1. hcp Re in P63/mmc, +1.5% biaxial strain in the (10-10) plane: PBEsol (remark: doubtful) average vF 5.099 10⁵ m/s
2. NaCl-type LaSb, -1% biaxial strain in the (001) plane: PBE+D3 average vF 5.040 10⁵ m/s, orientationally averaged unscreened plasma frequency 1.657 eV, unscreened plasma energy in the basal plane 1.652 eV, c-axis Drude plasma frequency 1.669 eV, ρ0λ averaged over transport directions 94.59 10⁻¹⁶ Ω m², basal-plane ρλ 94.99 10⁻¹⁶ Ω m²
3. hcp La in P63/mmc, -2.25% biaxial strain in the (10-10) plane: PBEsol (remark: doubtful) average vF 3.451 10⁵ m/s
4. Ca1 O2 Pt1 in R-3m: PBE (remark: doubtful) average vF 1.832 10⁵ m/s
5. Si1 Sr1 in Cmcm, on the lattice of BaSi: PBEsol (remark: doubtful) average vF 3.686 10⁵ m/s
6. Al3 Ti1 in P4/mmm, on the lattice of CoAl3: rSCAN (remark: doubtful) average vF 4.060 10⁵ m/s
7. In3 Sc1 in Pm-3m, on the lattice of LaIn3: AM05 average vF 6.164 10⁵ m/s
8. β-MgPd3 in Pm-3m: AM05 (remark: doubtful) average vF 3.548 10⁵ m/s
9. AuCu3-type YSn3: PBEsol average vF 7.184 10⁵ m/s, Hill-averaged shear modulus GH 21.25 GPa, Young's modulus (Voigt–Reuss–Hill average) 57.52 GPa, elastic constant C11 80.44 GPa, elastic constant C12 57.75 GPa, elastic constant C44 32.31 GPa
10. nickeline (NiAs), -1% biaxial strain in the (0001) plane: PBEsol (remark: doubtful) average vF 5.610 10⁵ m/s
11. L12 TiPd3 in Pm-3m, +1.6% uniaxial strain along [001], other dimensions held: PBEsol average vF 2.480 10⁵ m/s, orientationally averaged unscreened plasma frequency 2.591 eV, unscreened plasma energy in the basal plane 2.563 eV, c-axis Drude plasma frequency 2.648 eV, ρ0λ averaged over transport directions 32.19 10⁻¹⁶ Ω m², basal-plane ρλ 32.42 10⁻¹⁶ Ω m²
12. Cu3Au-type PdCu3, -0.8% biaxial strain in the (001) plane: optB86b-vdW (remark: doubtful) average vF 6.929 10⁵ m/s
13. alpha′-Ag3In, -1.5% biaxial strain in the (001) plane, other dimensions held: r2SCAN average vF 12.76 10⁵ m/s, orientationally averaged unscreened plasma frequency 8.673 eV, unscreened plasma energy in the basal plane 8.682 eV, c-axis Drude plasma frequency 8.655 eV, ρ0λ averaged over transport directions 9.058 10⁻¹⁶ Ω m², basal-plane ρλ 9.007 10⁻¹⁶ Ω m²
14. AsAlNSb in R3m, on the lattice of InAlNSb: r2SCAN (remark: doubtful) average vF 5.846 10⁵ m/s
15. Ti in P6/mmm, at 12 GPa: LAK average vF 2.282 10⁵ m/s
16. Ca1 Cu1 S2 in P4/mmm: LDA average vF 5.992 10⁵ m/s
17. L12 ScGa3 in Pm-3m, -2.25% biaxial strain in the (111) plane, other dimensions held: r2SCAN (remark: doubtful) average vF 6.325 10⁵ m/s
18. Ag2 Au1 Sn1 in P3m1: SCAN (remark: doubtful) average vF 12.02 10⁵ m/s
19. breithauptite (NiSb), at 15 GPa: WC (remark: doubtful) average vF 6.864 10⁵ m/s
20. N1 V1 in P-6m2, on the lattice of TaN: r2SCAN average vF 2.255 10⁵ m/s
21. B2 PdCu, -2% uniaxial strain along [110]: r2SCAN average vF 4.180 10⁵ m/s, orientationally averaged unscreened plasma frequency 5.953 eV, ρ0λ averaged over transport directions 9.981 10⁻¹⁶ Ω m², E_strain 2.048 meV/atom, uniaxial stress (tension positive) -2.283 GPa
22. Cu1 Pt1 in P-6m2: r2SCAN average vF 7.891 10⁵ m/s, orientationally averaged unscreened plasma frequency 7.103 eV, unscreened plasma energy in the basal plane 7.893 eV, c-axis Drude plasma frequency 5.173 eV, ρ0λ averaged over transport directions 8.155 10⁻¹⁶ Ω m², basal-plane ρλ 6.787 10⁻¹⁶ Ω m²
23. Se1 Zn1 in Fm-3m: PW91 average vF 4.827 10⁵ m/s, relative energy vs. the sphalerite-type polymorph 310.2 meV/atom
24. Al1 Cu2 Ru1 in F-43m, on the lattice of NiCu2Al: LDA average vF 5.618 10⁵ m/s
25. B2 W0.5Mo0.5: LDA (remark: doubtful) average vF 6.127 10⁵ m/s
26. alpha-NiS: r2SCAN (remark: doubtful) average vF 3.215 10⁵ m/s
27. La1 Pb3 in Pm-3m, at 8 GPa: PBE (remark: doubtful) average vF 5.533 10⁵ m/s
28. Al1 Cu1 in P4/mmm: r2SCAN+SOC (remark: doubtful) average vF 8.895 10⁵ m/s
29. Ag2 Sn1 in R-3m: PBEsol (remark: doubtful) average vF 11.18 10⁵ m/s
30. TaMoCN in P3m1: r2SCAN (remark: doubtful) average vF 3.605 10⁵ m/s
31. hexagonal close-packed Pb: PBE (remark: doubtful) average vF 10.67 10⁵ m/s
32. gamma-CuTi-type TiAg, +1.5% biaxial strain in the (001) plane: PBE+rVV10L (remark: doubtful) average vF 2.827 10⁵ m/s, E_strain 3.675 meV/atom